At the r²SCAN level, AlInMnS<sub>4</sub> [#74] shows a quadrupole coupling size (In) of 37.8 MHz, a highest NQR line (In) of 5.90 MHz, a field gradient Vzz (Al) of -0.77 ×10²¹ V/m², a field gradient's asymmetry (Al) of 0.84, a quadrupole coupling size (Al) of 2.73 MHz and a highest NQR line (Al) of 0.741 MHz.
At the r²SCAN level, Mn<sub>2</sub>HfSi<sub>2</sub> [#139] shows a quadrupole coupling size (Mn) of 25.9 MHz, a highest NQR line (Mn) of 7.76 MHz, a field gradient Vzz (Si) of 0.39 ×10²¹ V/m² and a field gradient's asymmetry (Si) of 0.00.
At the r²SCAN level, diniobium nitride [#58] shows a quadrupole coupling size (N) of 0.058 MHz and a highest NQR line (N) of 0.045 MHz.
According to r2SCAN+rVV10, trigonal GST has a quadrupole coupling size (Sb) of 37.6 MHz and a highest NQR line (Sb) of 11.3 MHz.
According to r²SCAN, Zr2Zn2InGa [P-6m2] has a quadrupole coupling size (In) of 148 MHz, a highest NQR line (In) of 24.6 MHz, a field gradient Vzz (Ga) of 4.25 ×10²¹ V/m², a field gradient's asymmetry (Ga) of 0.00, a quadrupole coupling size (Ga) of 17.6 MHz and a highest NQR line (Ga) of 8.79 MHz.
According to r2SCAN+rVV10, InAuSb<sub>2</sub> [#10] has a quadrupole coupling size (Sb) of 100 MHz and a highest NQR line (Sb) of 27.0 MHz.
According to r²SCAN, WMgSrBaO<sub>6</sub> [#216] has a quadrupole coupling size (O) of 0.593 MHz and a highest NQR line (O) of 0.158 MHz.
At the r²SCAN level, Ta2OsB2 [P4/mnc] shows a quadrupole coupling size (B) of 0.342 MHz and a highest NQR line (B) of 0.172 MHz.
At the r2SCAN+rVV10 level, C13H16ClN3O2S [P-1] shows a quadrupole coupling size (Cl) of 67.9 MHz and a highest NQR line (Cl) of 34.0 MHz.
At the r2SCAN+rVV10 level, BaSr2Al2Sb4 [C2/m] shows a quadrupole coupling size (Sr) of 13.6 MHz, a highest NQR line (Sr) of 2.24 MHz, a field gradient Vzz (Al) of -1.18 ×10²¹ V/m², a field gradient's asymmetry (Al) of 0.10, a quadrupole coupling size (Al) of 4.18 MHz and a highest NQR line (Al) of 1.25 MHz.
According to r²SCAN, RhMn<sub>2</sub>Cr [#123] has a quadrupole coupling size (Mn) of 30.0 MHz, a highest NQR line (Mn) of 8.46 MHz, a field gradient Vzz (Rh) of 1.04 ×10²¹ V/m² and a field gradient's asymmetry (Rh) of 0.00.
At the r2SCAN+U level, SnCrLaO<sub>6</sub> [#163] shows a quadrupole coupling size (O) of 2.32 MHz and a highest NQR line (O) of 0.619 MHz.
At the r²SCAN level, Al<sub>2</sub>Ni<sub>6</sub>Dy<sub>3</sub> [#229] shows a quadrupole coupling size (Al) of 7.22 MHz and a highest NQR line (Al) of 2.17 MHz.
According to r²SCAN, CrScK<sub>2</sub>S<sub>4</sub> [#10] has a quadrupole coupling size (Cr) of 2.53 MHz and a highest NQR line (Cr) of 1.29 MHz.
According to r²SCAN, CuPdTi<sub>2</sub> [#123] has a quadrupole coupling size (Pd) of 58.1 MHz, a highest NQR line (Pd) of 17.4 MHz, a field gradient Vzz (Cu) of -2.19 ×10²¹ V/m², a field gradient's asymmetry (Cu) of 0.00, a quadrupole coupling size (Cu) of 11.7 MHz and a highest NQR line (Cu) of 5.84 MHz.
According to r2SCAN+rVV10, CsLi2ICl2 [P21/m] has a quadrupole coupling size (Li) of 0.126 MHz, a highest NQR line (Li) of 0.070 MHz, a field gradient Vzz (I) of 1.48 ×10²¹ V/m², a field gradient's asymmetry (I) of 0.56, a quadrupole coupling size (I) of 24.7 MHz and a highest NQR line (I) of 7.03 MHz.
At the r²SCAN level, Zn<sub>3</sub>Ir<sub>2</sub>Zr<sub>3</sub> [#189] shows a quadrupole coupling size (Zn) of 11.7 MHz and a highest NQR line (Zn) of 3.11 MHz.
According to r²SCAN, BaMn2P2 [I4/mmm] has a quadrupole coupling size (Mn) of 23.0 MHz, a highest NQR line (Mn) of 6.90 MHz, a field gradient Vzz (P) of -0.71 ×10²¹ V/m² and a field gradient's asymmetry (P) of 0.00.
According to r²SCAN, SnMnMo<sub>2</sub>N [#123] has a quadrupole coupling size (N) of 0.585 MHz and a highest NQR line (N) of 0.438 MHz.
According to r2SCAN+rVV10, Zr3GeTe3 [I4132] has a quadrupole coupling size (Ge) of 1.51 MHz, a highest NQR line (Ge) of 0.251 MHz, a field gradient Vzz (Te) of 7.64 ×10²¹ V/m² and a field gradient's asymmetry (Te) of 0.01.
At the r²SCAN level, Al<sub>2</sub>Zn<sub>15</sub>Zr<sub>2</sub> [#166] shows a quadrupole coupling size (Al) of 6.66 MHz and a highest NQR line (Al) of 2.00 MHz.
According to r2SCAN+rVV10, C10H6BrN3S [P-1] has a quadrupole coupling size (Br) of 595 MHz and a highest NQR line (Br) of 298 MHz.
At the r2SCAN+U level, FeBiCa<sub>2</sub>O<sub>6</sub> [#12] shows a quadrupole coupling size (Bi) of 43.3 MHz, a highest NQR line (Bi) of 6.83 MHz, a field gradient Vzz (Fe) of 1.64 ×10²¹ V/m² and a field gradient's asymmetry (Fe) of 0.56.
At the r²SCAN level, Pt2Mo-type Ni<sub>2</sub>V shows a quadrupole coupling size (Ni) of 7.32 MHz and a highest NQR line (Ni) of 3.71 MHz.